tetragonal polymorph of ZrO$_{2}$ (P42/nmc) with 3.12% of its cation sites taken by Mg and 6.25% by Nb, σ = 0, single SQS configuration, Zr$_{29}$Nb$_{2}$MgO$_{64}$
functional: DFT (PBEsol)
remark: the same calculation in r2SCAN+rVV10 missed its lab check
energy referenced to the polar Pca21 structure: 20.1 meV per formula unit

P42/nmc-phase ZrO$_{2}$ whose cation sites are 6.25% Sc and whose anion sites are 3.12% Cl, σ = 0, single SQS configuration, Zr$_{30}$Sc$_{2}$O$_{62}$Cl$_{2}$
functional: DFT-LDA
remark: the same calculation in r2SCAN+rVV10 missed its lab check; the tetragonal cell is distorted, and is tetragonal only on average
energy referenced to the polar Pca21 structure: 23.5 meV per formula unit

(Zn, W) co-doped monoclinic ZrO$_{2}$ (P21/c) with 3.12% Zn and 3.12% W on the cation sites, σ = 0, single SQS configuration, Zr$_{30}$ZnWO$_{64}$
functional: r2SCAN meta-GGA
remark: not checked against measurements
energy referenced to the polar Pca21 structure: -46.3 meV per formula unit

antipolar orthorhombic Hf$_{0.5}$Zr$_{0.5}$O$_{2}$ (Pbca) with 6.25% of the cations replaced by Sc and 3.12% of the anions by Cl, σ = 0, single SQS configuration, Hf$_{15}$Zr$_{15}$Sc$_{2}$O$_{62}$Cl$_{2}$
functional: r2SCAN meta-GGA
remark: not checked against measurements
energy referenced to the polar Pca21 structure: -14.1 meV per formula unit

P21/c ZrO$_{2}$ co-doped with 6.25% Y on the cation sublattice and 3.12% Cl on the anion sublattice, σ = 0, single SQS configuration, Zr$_{30}$Y$_{2}$O$_{62}$Cl$_{2}$
functional: DFT (PBEsol)
remark: not checked against measurements
energy referenced to the polar Pca21 structure: -56.1 meV per formula unit

tetragonal (P42/nmc) Hf0.5Zr0.5O2 with Mg on 6.25% of the cation sites and Ta on 12.5% of the cation sites, stress-free, one quasi-random Hf13Zr13Ta4Mg2O64 cell
functional: DFT (PBEsol)
remark: the same calculation in r2SCAN+rVV10 missed its lab check; the tetragonal cell is distorted, and is tetragonal only on average
energy referenced to the polar Pca21 structure: 37.4 meV per formula unit

(Sr, W) co-doped monoclinic HfO$_{2}$ (P21/c) with 3.12% Sr and 3.12% W on the cation sites, σ = 0, single SQS configuration, Hf$_{30}$SrWO$_{64}$
functional: r2SCAN meta-GGA
remark: not checked against measurements
energy referenced to the polar Pca21 structure: -50.2 meV per formula unit

Zn,W co-doped antipolar orthorhombic Pbca Hf$_{0.5}$Zr$_{0.5}$O$_{2}$ with 3.12% Zn and 3.12% W on the cation sites, σ = 0, single SQS configuration, Hf$_{15}$Zr$_{15}$ZnWO$_{64}$
functional: DFT-LDA
remark: not checked against measurements
energy referenced to the polar Pca21 structure: -15.8 meV per formula unit

monoclinic (P21/c) Hf0.5Zr0.5O2 with Ca on 3.12% of the cation sites and Ta on 6.25% of the cation sites, stress-free, one quasi-random Zr15Hf14Ta2CaO64 cell
functional: HSE06 on r2SCAN+rVV10 geometries
remark: not checked against measurements
energy referenced to the polar Pca21 structure: -62.6 meV per formula unit

antipolar orthorhombic (Pbca) ZrO2 with Ge on 3.12% of the cation sites and Ce on 3.12% of the cation sites, stress-free, one quasi-random Zr30GeCeO64 cell
functional: DFT-LDA
remark: not checked against measurements
energy referenced to the polar Pca21 structure: 1.8 meV per formula unit

charge-compensated Ga-doped tetragonal Hf$_{0.75}$Zr$_{0.25}$O$_{2}$ (P42/nmc) with Ga on 12.5% of cation sites and vacancies on 3.12% of O sites, σ = 0, single SQS configuration, Hf$_{21}$Zr$_{7}$Ga$_{4}$O$_{62}$
functional: DFT (PBEsol)
remark: the same calculation in r2SCAN+rVV10 missed its lab check; the tetragonal cell is distorted, and is tetragonal only on average
energy referenced to the polar Pca21 structure: -30.7 meV per formula unit

t-Hf$_{0.5}$Zr$_{0.5}$O$_{2}$ (P42/nmc) co-doped on the anion sublattice with 3.12% N and 3.12% F, σ = 0, single SQS configuration, Hf$_{16}$Zr$_{16}$O$_{60}$N$_{2}$F$_{2}$
functional: DFT-LDA
remark: the same calculation in r2SCAN+rVV10 missed its lab check; the tetragonal cell is distorted, and is tetragonal only on average
energy referenced to the polar Pca21 structure: 43.2 meV per formula unit